Task: estimate the r2SCAN+D3(BJ) result for RhPoAt (No. 12).
Answer: average interlayer spacing 6.209 angstrom

Q: What does r2SCAN+rVV10 give for SnPtSe4 (C2/m)?
A: The average interlayer spacing is 5.926 angstrom.

Q: What does r2SCAN+D3(BJ) give for NbTi2Mo2S10 (No. 8)?
A: The average interlayer spacing is 6.004 angstrom.

Q: What does HSE06+D3 give for TiSn3S8 (No. 10)?
A: The average interlayer spacing is 6.028 angstrom.